First-principles data

Q: What does transition-state theory on rev-vdW-DF2//r2SCAN+rVV10 (no better than guessing on published processes) give for the initial uptake of dicarbonyl(cyclopentadienyl)(ethyl)ruthenium after the inhibitor acetylacetone (enol) (100 Pa; a layer with a one-molecule gap in each cell wherever it stays) on pair of bare Ru(0001) and, as its reference, amorphous SiO2 with 4.1 OH/nm² (precursor gas at 10 Pa) (remark: this method missed its lab check on sticking probabilities; first steps on ideal surfaces, not a film's selectivity; one patch of a glass that a learned potential made; the slab has a lower form; this approach missed its lab check on selectivity; uptake on Ru(0001) may be too high; uptake on SiO2 is rough)?
A: The lg of the substrate-to-substrate uptake rate ratio, Ru(0001) divided by SiO2, T = 150 °C is 4.8, the lg of the substrate-to-substrate uptake rate ratio, Ru(0001) divided by SiO2, T = 250 °C is 3.6 and the lg of the substrate-to-substrate uptake rate ratio, Ru(0001) divided by SiO2, T = 350 °C is 2.7.